Computed values

| Crystal | Symmetry | System | measured | Theory | Remark | Result |
|---|---|---|---|---|---|---|
| ZrSi2-type HfGe2 | - | neutral H interstitial (H_i), 30-atom host supercell, Ge-rich regime | - | MACE-MPA-0 (machine-learned potential) | - | formation energy 0.67 eV |
| GeAsSe | Pnna | two-dimensional (2D) nanosheet, 1 ML | - | revPBE+D3(BJ) | - | E_vac − E_VBM 5.56 eV |
| rutile VO2 | - | - | - | PBEsol | - | electronic density of states near the Fermi level (within about 0.4 eV) 0.539 states/eV per atom; DOS spin polarization near EF 71.25 %; maximum local spin moment 1.013 Bohr magnetons |
| Bi2Te3 | R-3m | two-dimensional (2D) nanosheet, 3L | Bi2Te3 (R-3m): electron affinity 5.2 eV | PBE+D3(BJ) | - | E_vac − E_CBM 4.46 eV |
| TiSi | Cmmm | (010) surface, 6.3 Å film | - | PBEsol | - | electronic density of states near the Fermi level (within about 0.2 eV) 0.753 states/eV per atom |
| ZrSnS2Se2 | Pm | - | - | r2SCAN+D3(BJ) | - | unit-cell parameter a 6.079 Å; b 3.729 Å; lattice parameter c 6.541 Å; density ρ 4.839 g/cm3; mean nearest-neighbour distance 2.591 Å; interaxial angle β in the conventional cell 91.37 degrees |
| BaPd2SbBi (010) surface | Pmm2 | film 12.2 angstroms in thickness | - | SevenNet-0 (machine-learned potential) | - | surface energy 0.43 J m-2 |
| Hf2TiC3 | P-3m1 | Nb dopant on a Ti site (Nb_Ti), 1/4 substitution | - | PBEsol | - | electronic density of states near the Fermi level (within about 0.4 eV) 0.182 states/eV per atom |
| TiZrCN (110) surface | P4/mmm | film 9.0 angstroms in thickness | - | r2SCAN+rVV10 | - | work function Φ 3.13 eV |
| tetragonal GeAs (100) surface | - | film 9.3 angstroms in thickness | - | r2SCAN | doubtful | electronic density of states near the Fermi level (within about 0.2 eV) 0.399 states/eV per atom |
| Ag2InSn | P4/mmm | - | - | PBEsol | - | electronic density of states near the Fermi level (within about 0.4 eV) 0.344 states/eV per atom; C11 96.66 GPa; C12 63.11 GPa; C13 66.72 GPa; C33 106.4 GPa; C44 -3.16 GPa |
| InGaSbP | I2_12_12_1 | - | - | PBE | doubtful: it includes the strain energy of another functional's geometry | excess enthalpy over a mechanical mixture of P-4m2 InGaSb2 and P-4m2 InGaP2 29.01 meV per atom |
| HfSnO4 (010) surface | Cmmm | film 13.6 angstroms in thickness | - | PBEsol | - | surface energy 1.24 J m-2 |
| BaMg2Al2 | Cm | Si dopant on an Al site (Si_Al) (next to 3 Al and 3 Mg), 1/12 substitution | - | PBE | - | unit-cell parameter a 13.58 Å; b 4.456 Å; lattice parameter c 10.26 Å; mean dopant–neighbour distance over the 6 closest atoms 2.775 Å; volumetric strain based on volume per atom -1.057 % |
| Fe | - | slab model of the (111) surface, thickness ≈ 8 Å, Co substituted for the outermost Fe | - | PBEsol | doubtful | electronic density of states near the Fermi level (within about 0.2 eV) 1.628 states/eV per atom; DOS spin polarization near EF -20.80 %; maximum local spin moment 1.779 Bohr magnetons |
| TiVSi4 | P2/c | neutral vacant Ti site (Va_Ti), 24-site supercell | - | PBEsol | - | electronic density of states near the Fermi level (within about 0.4 eV) 0.341 states/eV per atom |
| InGaTe5 | I-4 | - | - | PET-OMat-S (machine-learned potential) | - | cell volume per atom 35.7 A^3/atom |
| WMo3SeTe7 | P3m1 | neutral W on the Mo site (W_Mo) (site 3 of 3), pure-element reservoirs, 36-atom supercell | - | rVV10 | - | formation energy 0.51 eV |
| strontiofluorite (SrF2) | - | (111) surface, film 16.9 angstroms in thickness | SrF2 (Fm-3m): ionisation energy 10.96 eV (printed as work function, Fermi energy plus half the gap) | PBEsol+D3(BJ) | - | E_vac − E_VBM 7.71 eV |
| Cd2SSe | P3m1 | As dopant on a S site (As_S) (site 2 of 2), 12.5% As substitution | - | PBE+D3(BJ) | doubtful: the moment doesn't fit the electron count, so bands are partly filled on this k-mesh | cell spin magnetic moment 0.555 Bohr magnetons; maximum local spin moment 0.105 Bohr magnetons |
| AlIn2P2As | Cm | - | - | MACE-MPA-0 (machine-learned potential) | - | ΔEf -0.33 eV atom⁻¹ |
| WMo4 (010) surface | Fmmm | film 6.7 angstroms in thickness | - | PBE | doubtful: it includes the strain energy of another functional's geometry | surface energy 2.96 J m-2 |
| SrCaTiSnO6 | Pmmm | - | - | BLYP | - | calculated band gap 2.14 eV |
| In4SbAs3 | P-43m | - | - | PBE | - | cell volume per atom 31.5 A^3/atom |